First-principles data

We ran r2SCAN on Li4YLu3Pt4Ge4 in P-43m, No. 215 (remark: doubtful: two programs disagree under PBEsol) and found that its electron effective mass is 0.29 mₑ.
We ran sX-LDA on Hf3Zr2S5Se5 in Cm (remark: doubtful) and found that its electron effective mass is 0.52 mₑ.
When an ultrathin sheet of H3OBr in R3m, No. 160 (2 layers thick) is calculated with r²SCAN+D3(BJ), the electron effective mass is 0.47 mₑ.
When ferric arsenate in Pmn2_1, No. 31 is calculated with PBEsol (remark: not the ground state; doubtful: the gap is so narrow that the bands may be inverted), the electron effective mass is 2.62 mₑ.
We ran HISS on an ultrathin sheet of ScBiSb2Se6 in Cm, No. 8 (1 layer thick) and found that its electron effective mass is 0.20 mₑ.
When Y4Ag4Se3STe4 in Cm, No. 8 is calculated with PBEsol (remark: doubtful), the electron effective mass is 0.64 mₑ.
When Zn5CdBe2S4Te4 in Cm is calculated with r2SCAN, the electron effective mass is 0.19 mₑ.
When Be2GeSiP4 in I-4, No. 82 is calculated with OFR2, the electron effective mass is 0.34 mₑ.
When Lu2ZrO5 in Cmcm, No. 63 is calculated with HISS+SOC, the electron effective mass is 0.50 mₑ.
When an ultrathin sheet of Pb2CdO2I2 in C2/m, No. 12 (1 layer thick) is calculated with LDA, the electron effective mass is 0.36 mₑ.
When Cu2CrS4 in P-42m, No. 111 is calculated with mTASK, the electron effective mass is 2.25 mₑ.
We ran LAK on Mg6Te5Se in C2/m, No. 12 (remark: doubtful) and found that its electron effective mass is 0.23 mₑ.